Simulation summary

monoclinic ordered Cd0.25Mg0.5Zn0.25O (#6)
functional: PBEsol+D3
harmonic mean of the directional hole effective masses: 1.029 mₑ

CaGaGeH (P3m1)
functional: PBE+D3
harmonic mean of the directional hole effective masses: 0.138 mₑ

orthorhombic sodium metagermanate (#36), (001)-plane biaxial strain: +0.75%
functional: DFT-PBE
harmonic mean of the directional hole effective masses: 3.395 mₑ
E_strain: 0.435 meV atom⁻¹
direction-averaged in-plane stress σ_ip (positive for tension): 0.790 GPa

orthorhombic manganese monotelluride (#36), +1.5% uniaxial deformation along [010], cell otherwise fixed
functional: vdW-DF2
harmonic mean of the directional hole effective masses: 1.311 mₑ
largest local spin magnetic moment μ_spin: 4.231 Bohr magnetons
lab value: MnTe (hexagonal, P63/mmc): hole mass = 0.3 m_e (single crystal, 6e+18 carriers per cm³, 100 K, p-type, from thermopower and resistivity); unstrained MnTe (NiAs type, P63/mmc): ordered moment = 5 μB (for Mn)

Zn2Ga3AlO8 (R-3m)
functional: DFT-PBEsol
harmonic mean of the directional hole effective masses: 1.984 mₑ

orthorhombic lead monoselenide (#63)
functional: DFT (LDA)
remark: doubtful
harmonic mean of the directional hole effective masses: 0.155 mₑ
lab value: PbSe (Fm-3m): hole mass = 0.34 m_e (300 K)

trigonal ordered W0.5Mo0.5Se0.5TeS0.5 (#156), (0001)-plane biaxial strain: +1%
functional: DFT-r2SCAN
harmonic mean of the directional hole effective masses: 0.910 mₑ

SrSc2TiO6 (P4/mmm)
functional: DFT-PBEsol
remark: doubtful: the gap is so narrow that the bands may be inverted
harmonic mean of the directional hole effective masses: 0.716 mₑ

monoclinic titanium orthosilicate (#5)
functional: DFT-PBE
harmonic mean of the directional hole effective masses: 1.686 mₑ

rhombohedral AlGaO3 (#155)
functional: DFT (LDA)
remark: doubtful
harmonic mean of the directional hole effective masses: 1.508 mₑ

monoclinic InYN2 (#8)
functional: DFT-PBEsol
remark: doubtful
harmonic mean of the directional hole effective masses: 0.771 mₑ

GaTe, sheet, -1% biaxial strain in its plane
functional: DFT-r2SCAN
harmonic mean of the directional hole effective masses: 2.061 mₑ
E_strain: 2.082 meV atom⁻¹
average in-plane stress (tensile positive): -0.848 N/m

tetragonal NbScSr2O6 (#87), uniaxial strain ε = -1.5% along [100]
functional: DFT-r2SCAN
remark: doubtful
harmonic mean of the directional hole effective masses: 2.125 mₑ

monoclinic GeSi2N4 (#6), (001) in-plane biaxial strain of +1.6%, no out-of-plane cell relaxation
functional: GFN1-xTB (tight binding)
harmonic mean of the directional hole effective masses: 1.954 mₑ
E_strain: 6.828 meV atom⁻¹
direction-averaged in-plane stress σ_ip (positive for tension): 5.696 GPa

rhombohedral Li2SbNbO6 (#148)
functional: DFT-PBE
harmonic mean of the directional hole effective masses: 2.314 mₑ

β-trisilicon tetranitride, uniaxial strain ε = -1.5% along [0001]
functional: DFT-PBEsol
harmonic mean of the directional hole effective masses: 1.053 mₑ
E_strain: 3.941 meV atom⁻¹
uniaxial stress (+ tensile, − compressive): -7.538 GPa